According to SCAN, a (1 1 0) slab of tetragonal Ga₂PBi (I4̄2d) (slab thickness = 6.2 Å) (remark: doubtful: it includes the strain energy of another functional's geometry) has a specific surface energy of 0.65 J m⁻².
According to SevenNet-l3i5 (machine-learned potential), the (101) surface of Ru2CoAl3 (P4/mmm) (11.1 Å film) has a specific surface energy of 2.42 J m⁻².
At the r2SCAN level, a (1 0 0) slab of orthorhombic BaIr₂In₅ (Immm) (slab thickness = 8.7 Å) shows a specific surface energy of 0.93 J m⁻².
At the r2SCAN+rVV10 level, a (101̄1) slab of rhombohedral CoNi (R3̄m) (slab thickness = 8.5 Å) (remark: doubtful: it includes the strain energy of another functional's geometry) shows a specific surface energy of 2.83 J m⁻².